DFT results

- CuScS2O8 (#12): r²SCAN mass density 2.948 g/cm³, average nearest-neighbor distance ⟨d_NN⟩ 1.550 angstrom, a 8.561 angstrom, b 5.362 angstrom, conventional-cell β 102.0 degrees, mean distance between the copper site and the 2 closest atoms 1.861 angstrom
- CdTl2MgF6 (#123), 3 GPa: GGA-PBEsol atomic volume 14.8 Å3/atom
- HgMg5S4Te2 (#156): CAM-B3LYP calculated E_gap 3.98 eV
- MgSn2O3 (#11): r²SCAN+rVV10 calculated E_gap 1.08 eV
- Co2FeGe (#123), +1.6% (001) biaxial strain: WC near-Fermi-level density of states (DOS, window half-width ≈ 0.2 eV) 0.661 states/eV per atom, Fermi velocity averaged over the Fermi surface 2.850 10⁵ m/s, spin polarization near the Fermi level -45.28 %, largest on-site spin moment 2.744 μ_B
- PbAgSr (#189): r²SCAN+SOC calculated E_gap 0.00 eV
- TiHf3N2 (#38), -1% (001) biaxial strain: OFR2 calculated E_gap 0.00 eV
- W5Ta2Cu (#6): r²SCAN mean distance between the copper site and the 8 closest atoms 2.751 angstrom